[optB88-vdW] BaPt₄In₆ (P6̄m2, #187), V_{In}[0] (11-fold site), supercell of 33 atoms: density of states N(E) averaged over approximately EF ± 0.4 eV = 0.397 states/eV per atom
[HSE06] cubic Laves phase YbIr₂: density of states N(E) averaged over approximately EF ± 0.4 eV = 0.516 states/eV per atom
[r2SCAN+SOC] B11 TiAu (P4/nmm, #129), Re_{Au}, substituted fraction x = 1/16 (remark: doubtful: the average over energy may be far from the value at the Fermi level itself, and can even change the other way): density of states N(E) averaged over approximately EF ± 0.4 eV = 0.617 states/eV per atom
[r2SCAN] Sr₂MgAg₄Ga₃ (P4̄m2, #115), Mg_{Ag}[0] (site 1 of 3), supercell of 30 atoms: density of states N(E) averaged over approximately EF ± 0.4 eV = 0.488 states/eV per atom
[r2SCAN+rVV10] TaPtSe2Te2 (P-3m1), P substituting for Se, 1 in 8: density of states N(E) averaged over approximately EF ± 0.4 eV = 0.363 states/eV per atom
[SCAN+rVV10] ScPt₂Zn (P6₃/mmc, #194), Scᵢ[0], supercell of 32 atoms: density of states N(E) averaged over approximately EF ± 0.4 eV = 0.375 states/eV per atom
[PBEsol] Au₃Cu₇Ga₄ (P1̄, #2): density of states N(E) averaged over approximately EF ± 0.4 eV = 0.296 states/eV per atom
[LDA] RuCu₈Al₃ (P3m1, #156), Au_{Cu} (site 1 of 8), 12.5% Au substitution: density of states N(E) averaged over approximately EF ± 0.4 eV = 0.396 states/eV per atom
[PBEsol] ordered Mo₂.₅W₀.₅Si (P4̄m2, #115): density of states N(E) averaged over approximately EF ± 0.4 eV = 0.473 states/eV per atom, Hill shear modulus = 141.1 GPa, Young's modulus E in the Hill approximation = 361.1 GPa, maximum phonon frequency at Γ (simulation cell) = 339.3 cm^-1, energy relative to the composition-weighted average of Mo₃Si and W₃Si in their Pm3̄n forms = -1.681 meV atom⁻¹, Poisson's ratio (Voigt–Reuss–Hill average) = 0.280
[r2SCAN] Sr₃Nb₂O₇ (I4/mmm, #139), V_{O}[0] (site 1 of 3), supercell of 24 atoms: density of states N(E) averaged over approximately EF ± 0.4 eV = 0.423 states/eV per atom
[BEEF-vdW] Y₄HfN₅ (I4/m, #87): density of states N(E) averaged over approximately EF ± 0.4 eV = 0.145 states/eV per atom
[TM] MoP (P-6m2), F substituting for P, 12.5% F: density of states N(E) averaged over approximately EF ± 0.4 eV = 0.450 states/eV per atom